Simulation summary

formula  symmetry  case  measured  theory  remark  result
intermetallic ZrPt5Ag2  I4/mmm, #139  -  -  HSE  -  B0 185 GPa
PbSn4CdSe6 (lead tin cadmium selenide)  P2/m, #10  with the lattice vectors of PbSn4ZnSe6  -  HSE  -  calculated VBM–CBM gap 0.00 eV
Pt4Zr4CN  C2/m  -  -  GGA-PBEsol  -  density ρ 11.20 g cm⁻³; average nearest-neighbor distance ⟨dNN⟩ 2.312 Å; unit-cell parameter a 19.50 Å; lattice constant b 2.872 Å; c 6.279 Å; conventional unit cell angle β 98.94 degrees
AlBN2  Pmm2, #25  at 6 gigapascals  -  rev-vdW-DF2  -  directionally averaged hole effective mass (harmonic mean) 1.196 m_e
Ba2FeIr4Ge3 (barium iron iridium germanide)  P-4m2, #115  -  -  v2-sregTM  -  net magnetization 0.38 μB per atom
VReSe3Te  Pm, #6  -  -  r2SCAN+D3(BJ)  -  density of electronic states g(E) within roughly 0.2 eV on either side of the Fermi level 0.339 states/eV per atom
LaPd2  Fd-3m  -  -  PBEsol+DMFT  -  largest long-lived d-shell local moment in the paramagnetic state 0.013 Bohr magnetons; largest instantaneous d-electron local moment 0.722 Bohr magnetons; quasiparticle mass enhancement 1.015
intermetallic NpAl3  Pm-3m, #221  -  -  GGA-PBEsol  not the ground state  frequency of the lowest Γ-point optical mode (negative values denote imaginary frequencies) 187.3 cm-1
CrNiGe  P63/mmc  -  -  DFT-LDA  not the ground state  density of electronic states g(E) within roughly 0.2 eV on either side of the Fermi level 0.815 states/eV per atom; spin polarization P close to the Fermi level 3.09 %; maximum atom-resolved spin moment 1.450 Bohr magnetons; magnetocrystalline anisotropy energy (positive for an easy axis) -0.001 meV per atom; K_MCA (> 0 for an easy axis) -0.019 MJ/m³; orbital moment m_orb of the most strongly magnetic element -0.010 Bohr magnetons
Cs2SrSnGeTe4  Cm  on the lattice of Cs2SrSnGeSe4  -  HSE  -  calculated Eg (direct) 1.428 eV
K2NiF4-type Ca2GeO4  I4/mmm  +1.5% uniaxial strain along [110]  -  rigid-ion Morse (force field)  -  strain energy 1.908 meV per atom; stress along the uniaxial loading direction (positive for tension) 3.426 GPa
BiInTe3 (bismuth indium telluride)  R3m, #160  -  -  r2SCAN+D4  -  atomic volume 33.5 Å^3/atom
intermetallic YPd2Al  P63/mmc, #194  (0001) in-plane biaxial strain of +2%, no out-of-plane cell relaxation  -  BLYP  -  density of electronic states g(E) within roughly 0.2 eV on either side of the Fermi level 0.588 states/eV per atom; strain energy 10.34 meV per atom; ⟨σ∥⟩ (tension positive) 4.016 GPa
WMo2O8 (tungsten molybdenum oxide)  P-3m1, #164  (001)-plane biaxial strain: +3%  -  r2SCAN-L  -  density of electronic states g(E) within roughly 0.4 eV on either side of the Fermi level 0.326 states/eV per atom
Mg5S2SeTe2  C2/m, #12  -  -  GGA-PBEsol  -  average electron effective mass 0.27 m_e
platinum silicide  P63/mmc, #194  with the lattice vectors of PtGe  unstrained PtSi (B31, Pnma): band gap = 0 eV (a metal, no gap)  HSE  -  calculated VBM–CBM gap 0.00 eV
C10H8N6  P21  at 1.5 GPa  -  HSE06+D3  -  calculated VBM–CBM gap 4.86 eV
WMn2Ge (tungsten manganese germanide)  P4/mmm, #123  -  -  GGA-PBEsol  -  density ρ 12.25 g cm⁻³; average nearest-neighbor distance ⟨dNN⟩ 2.519 Å; unit-cell parameter a 2.964 Å; c 5.652 Å; mean bond length between the Ge site and its 14 nearest neighbours 2.685 Å
intermetallic FeCo4Cu3  Pmmm, #47  (100)-plane biaxial strain: +3%  -  PBEsol+DMFT  -  largest long-lived d-shell local moment in the paramagnetic state 2.267 Bohr magnetons; largest instantaneous d-electron local moment 2.594 Bohr magnetons
intermetallic V4CrRu  P4/mmm, #123  -  -  r²SCAN  -  density of electronic states g(E) within roughly 0.2 eV on either side of the Fermi level 0.602 states/eV per atom
MoTlOCl4  C2  -  -  r²SCAN  -  maximum atom-resolved spin moment 0.850 Bohr magnetons
AuCuFe2O4 (gold copper iron oxide)  P-6m2, #187  (0001)-plane biaxial strain: +1.2%  -  SCAN+rVV10  -  atomic volume 11.8 Å^3/atom
Ni3C  Pnma  -  -  rSCAN  doubtful: it includes the strain energy of another functional's geometry  total-energy difference E − E_R-3c 27.14 meV per atom
cadmium gallate  P-42m, #111  -  -  HSE  -  atomic volume 14.2 Å^3/atom
ordered Cd0.25Hg0.75Te  Pmn21, #31  (001)-plane biaxial strain: -2.25%  -  GAM  -  strain energy 8.004 meV per atom; ⟨σ∥⟩ (tension positive) -1.347 GPa
MgHg3S4  R3m  +3% biaxial strain in the (11-20) plane  -  SevenNet-0 (machine-learned potential)  -  strain energy 10.28 meV per atom; ⟨σ∥⟩ (tension positive) 2.174 GPa
TiNi4Si5 (titanium nickel silicide)  P4/mmm, #123  -  -  PET-OMat-S (machine-learned potential)  -  Voigt–Reuss–Hill shear modulus 24.51 GPa; Hill-averaged Young's modulus 69.97 GPa; C11 217.2 GPa; C12 113.8 GPa; C13 151.1 GPa; C33 180.7 GPa
Ba3BiO (barium bismuth oxide)  Pm-3m, #221  (111)-plane biaxial strain: +1%  -  vdW-DF3-opt1  -  atomic volume 31.8 Å^3/atom
PNi2GaO6  R3  -  -  GGA-PBEsol  -  shear sound speed (polycrystalline) 3.701 km s⁻¹; Debye temperature from elastic constants 595.8 K
Pt5Ag  P4/mmm  -0.8% biaxial strain in the (100) plane  -  HSE  -  atomic volume 15.4 Å^3/atom
2H delafossite cuprous chromite  -  parallel magnetic moments  CuCrO2 (R-3m): band gap = 3.2 eV  WC  -  calculated VBM–CBM gap 1.03 eV
intermetallic Co3Pt7  C2/m, #12  -  -  EAM (force field)  -  frequency of the lowest Γ-point optical mode (negative values denote imaginary frequencies) 62.80 cm-1